crystal, case, theory, remark, result
adsorbed CH₃CH → adsorbed CH₃C + adsorbed H on θ-CuAl₂(101) with Al/Cu termination, -, rev-vdW-DF2, not checked against measurements, "surface reaction energy ΔE, each adsorbate in its own cell 0.43 eV"
the reaction CH3OH* → CH2OH* + H* on Ru(0001) precovered with 5.9 CH3 per nm², 1.02 nm² cell, optB88-vdW//rev-vdW-DF2, not checked against measurements, "surface reaction energy ΔE, each adsorbate in its own cell -0.23 eV"
BHF* dissociation to BH* + F* at the (100) surface of iridium, -, RPBE//rev-vdW-DF2, not checked against measurements, "surface reaction energy ΔE, each adsorbate in its own cell 0.03 eV"
"a-SiO₂ surface, OH coverage 4.1 nm⁻²", "reaction O-H* + O-Sb(OEt)2* → (O)2Sb(OEt)* + EtOH (later ligand exchange; following O-H* + Sb(OEt)3 → O-Sb(OEt)2* + EtOH; the grafted Sb is bonded to one O of the surface), surface supercell of 1.45 nm²", ωB97M-V//r²SCAN+rVV10, not checked against measurements; one patch of a glass that a learned potential made, "ΔE_rxn (separated products) 0.77 eV; reaction energy, final state = products on the surface before desorption 0.66 eV; energy needed to release the adsorbed product into the gas phase 0.12 eV"
the reaction CHCCH(O)CHCCH* + O* → CHCCHCH(O)CC* + OH* on Rh(100), -, rev-vdW-DF2, not checked against measurements, "surface reaction energy ΔE, each adsorbate in its own cell 0.21 eV"
reaction H2* → 2 H* on Al/Rh-terminated RhAl(110) precovered with 15.8 Al per nm², A = 1.01 nm², RPBE//rev-vdW-DF2, not checked against measurements; the surface itself rearranges, "surface reaction energy ΔE, each adsorbate in its own cell -0.17 eV"
"Si0.5Ge0.5(100)-(2×1), with one Cl on each dimer atom", "etch step (*Si)SiCl3 → *SiCl + SiCl2(g) (SiCl2 leaving; once the site has reacted with 2 Cl2), at the Si that starts bonded to Cl at 2.05, Cl at 2.05, Cl at 2.06 and Si at 2.46 Å, whose 2.06 Å bond breaks, whose 2.46 Å bond breaks, 1.22 nm² cell", HSE06-D3(BJ)//r²SCAN+rVV10 with a ωB97M-V cluster correction, r2SCAN+rVV10 missed its lab check on desorption; includes the strain of a crowded layer; may include the relief of strain in an etched pit; one random arrangement of the alloy, ΔE_rxn (to separated products) 0.90 eV; energy required to desorb the volatile reaction product 0.35 eV
reaction SiHCl3* → SiHCl2* + Cl* on Si-terminated PtSi(011) (axes b < a < c) precovered with 3.8 CH3 per nm², A = 1.58 nm², r²SCAN+rVV10//rev-vdW-DF2, not checked against measurements, "surface reaction energy ΔE, each adsorbate in its own cell -1.64 eV"
vitreous Ga₂O₃, "reaction Ga-O + HBr → Ga-Br + H-O of one molecule with one Ga-O bond, at a typical 1.84 Å bond making Ga–O–Ga angles of 114° and 114°, target Ga bonded to 4 O, leaving O to 3 Ga", rev-vdW-DF2 on r²SCAN+rVV10 geometries, the same calculation in r2SCAN+rVV10 missed its lab check on reaction energies; a learned potential made the glass; other bonds change too; the search is unsure in glasses with a metal; the molecule falls apart with no barrier; the attacked bond doesn't fully break; includes a lasting rearrangement of the glass, product-state energy with the free molecule plus empty glass as the zero of energy (negative = more stable) 1.44 eV
vitreous AlN, "reaction Al-N + H2S → Al-SH + H-N of one molecule with one Al-N bond, lowest value found among bonds of this type", PBE0-D3(BJ) on r²SCAN+rVV10 geometries, the same calculation in r2SCAN+rVV10 missed its lab check on reaction energies; a learned potential made the glass; the search is unsure in glasses with a metal; the attacked bond doesn't fully break, product-state energy with the free molecule plus empty glass as the zero of energy (negative = more stable) -0.32 eV
silicon (100)-(2×1) with a single chlorine on each dimer atom, "etch step (*Si)2(*SiCl)SnCl + Cl(g) → Sn-Cl-Si, with the radical bridging the two atoms whose bond has parted (Cl• breaking the Sn-Si back bond, from the Sn side; Sn in place of the reacting Si atom), cell area 1.18 nm²", r²SCAN+rVV10, not checked against measurements; other bonds change too; without the halogen atom's spin-orbit coupling, reaction energy from the separated reactants to the product -1.29 eV
surface reaction CH₂CHCC_ads → CHCHCC_ads + H_ads on C54-type TiSi₂(131) terminated by both Si and Ti atoms (axis convention a < b < c), -, RPBE//rev-vdW-DF2, not checked against measurements, "surface reaction energy ΔE, each adsorbate in its own cell 0.31 eV"
the reaction SiClI* → SiCl* + I* on Co/Si-terminated CoSi2(110), -, RPBE//rev-vdW-DF2, not checked against measurements, "surface reaction energy ΔE, each adsorbate in its own cell -0.64 eV"
the reaction acac* → CH3C(CH)O* + CH3CO* on Al/Cu-terminated η2-CuAl(001) (axes b < c < a), acac: acetylacetonate, RPBE//rev-vdW-DF2, not checked against measurements, "surface reaction energy ΔE, each adsorbate in its own cell 0.03 eV"
β-ZrF4(100) with one added ZrF4 unit, "ligand transfer F* + SiCl4 → Cl* + SiFCl3, which hands Cl to the added Zr atom (originally bonded to 6 F; already with 2 Cl in place of as many F), 1.54 nm² cell", RPBE//r²SCAN+rVV10, not checked against measurements; the product has a lower form, "net reaction energy including product desorption, relative to the separated reactants 0.10 eV; energy of the desorbed gaseous product relative to its adsorbed state -1.23 eV"
"loss of one H atom from adsorbed CH₂ to the Al/Ru-terminated RuAl(110) surface, leaving CH* and H*", -, rev-vdW-DF2, not checked against measurements, "surface reaction energy ΔE, each adsorbate in its own cell -0.67 eV"
BHF₂* dissociation to BHF* + F* at the (111) surface of platinum, -, r²SCAN+rVV10//rev-vdW-DF2, not checked against measurements, "surface reaction energy ΔE, each adsorbate in its own cell 1.08 eV"
"hydroxylated monoclinic HfO₂(-111), with 2.3 terminal OH and 2.3 bridging OH per nm²", "reaction O-H* + AsCl3 → O-AsCl2* + HCl (first ligand exchange), simulation cell of area 1.31 nm²", RPBE//r²SCAN+rVV10, not checked against measurements; the reference surface relaxed to a lower form; the surface rearranged as it relaxed, "energy of the separated products relative to the separated reactants 0.07 eV; reaction energy ΔE at the best site sampled, with reactants and products at infinite separation 0.13 eV; energy of the adsorbed products relative to the separated reactants, prior to desorption 0.06 eV; energy change on desorption of the product molecule (adsorbed → gas) 0.01 eV"
NO* → N* + O* on Al-terminated Ni₂Al₃(10-11), -, optB88-vdW//rev-vdW-DF2, not checked against measurements, "surface reaction energy ΔE, each adsorbate in its own cell -3.54 eV"
cleavage of SiH₂Cl₂* into SiH₂Cl* + Cl* on a tetragonal WSi₂(112) slab terminated by Si and pre-covered by 4.0 N(CH₃)₂ per nm², A = 1.24 nm², rev-vdW-DF2, not checked against measurements, "surface reaction energy ΔE, each adsorbate in its own cell -0.76 eV"
reaction Al(EtCp)(CH3)* → Al(EtCp)* + CH3* on Al-terminated NiAl(100), -, rev-vdW-DF2, "this method puts whole depositions too far uphill; an adsorbate's ring lies on the surface, and has nearly left its metal", "surface reaction energy ΔE, each adsorbate in its own cell -0.36 eV"
elementary step SiH₃Cl* → SiH₂Cl* + H* on the Co/Si-terminated CoSi(100) surface precovered by 0.6 iPr-dad nm⁻², "1.56 nm² cell, iPr-dad: 1,4-diisopropyl-1,4-diazabutadiene", rev-vdW-DF2, not checked against measurements; it may split as it lands, "surface reaction energy ΔE, each adsorbate in its own cell -0.30 eV"
CuCl(110), "ligand transfer Cl* + Ga(CH3)3 → CH3* + GaCl(CH3)2, which hands CH3 to a top Cu atom (originally bonded to 3 Cl), 1.60 nm² cell", rev-vdW-DF2//r²SCAN+rVV10, "not checked against measurements; other bonds change too; the whole slab distorted, so it may not be the real surface", "ΔE_rxn (separated reactants → adsorbed products, before desorption) -0.36 eV"
"surface step ZrF₂* + H* → ZrF* + HF* on ZrSi₂(021) (Si termination, cell setting c < a < b)", -, optB88-vdW//rev-vdW-DF2, this method puts whole depositions too far uphill, "surface reaction energy ΔE, each adsorbate in its own cell 1.89 eV"
elementary step Ta(CH₃)NCl₂* → Ta(CH₃)Cl₂* + N* over the nitrogen-terminated (10-11) facet of ε-phase TaN, -, r²SCAN+rVV10//rev-vdW-DF2, this method puts whole depositions too far uphill, "surface reaction energy ΔE, each adsorbate in its own cell 0.80 eV"
H-covered 2×2 InP(001) surface, "reaction In(CH3)3(g) + H* → In(CH3)2* + CH4(g) (exchange with a surface group; the molecule's C atom bonds to the surface group's H atom, and the rest of the molecule stays on the surface) at a surface P atom, one hydrogen atom per dimer, 1.39 nm² surface cell", HSE06-D3(BJ)//r²SCAN+rVV10, not checked against measurements, "overall reaction energy at the best site found, separated reactants to separated products -1.84 eV; ΔE_rxn from the separated reactants to the adsorbed products, prior to desorption -2.07 eV; energy needed to release the adsorbed product into the gas phase 0.27 eV"
reaction Si2Cl6* → 2 SiCl3* on Ni-terminated δ-Ni2Si(100) (axes b < a < c) precovered with 1.9 PF3 per nm², A = 1.05 nm², optB88-vdW//rev-vdW-DF2, not checked against measurements, "surface reaction energy ΔE, each adsorbate in its own cell -2.04 eV"
amorphous Si₃N₄ surface with 4.3 F/nm² and 4.3 NH/nm², "etch step (*N)2(*NH)SiF + CHF3(g) → (*N)2SiF2 + *NH(CHF2) (CHF3 breaking the Si-N back bond (to *NH)), 1.16 nm² slab cell, reaction at the Si with starting bonds of 1.59 Å to F and 1.69, 1.80 and 1.84 Å to N, of which the 1.69 Å one is cleaved", RPBE//r²SCAN+rVV10, "not checked against measurements; one patch of a glass that a learned potential made; one site of one small amorphous model; other bonds change too; the surface is metastable, as it has a lower form", reaction energy ΔE at the best site identified (product minus isolated reactants) 2.44 eV
reaction Ni(iPr-dad)* → Ni(CH3CH(CH3)NCHCHNC(CH3)CH3)* + H* on Ni/Si-terminated NiSi(010) (axes b < a < c), "iPr-dad: 1,4-diisopropyl-1,4-diazabutadiene", r²SCAN+rVV10//rev-vdW-DF2, this method puts whole depositions too far uphill; the surface itself rearranges, "surface reaction energy ΔE, each adsorbate in its own cell -0.41 eV"
dissociation of adsorbed PF₃ into adsorbed PF₂ and F on Mo/Si-terminated tetragonal MoSi₂(110), -, RPBE//rev-vdW-DF2, not checked against measurements, "surface reaction energy ΔE, each adsorbate in its own cell 0.31 eV"
reaction Co(tmeda)(CH3)Cl* → Co(tmeda)Cl* + CH3* on Co(0001), tmeda: tetramethylethylenediamine, RPBE//rev-vdW-DF2, this method puts whole depositions too far uphill; a pose with a barely broken bond is lower, "surface reaction energy ΔE, each adsorbate in its own cell -0.80 eV"
surface reaction ZrBr₄* + AlH₂* → AlH₂Br* + ZrBr₃* on Al-terminated D0_23-ZrAl₃(110), -, rev-vdW-DF2, this method puts whole depositions too far uphill, "surface reaction energy ΔE, each adsorbate in its own cell 0.23 eV"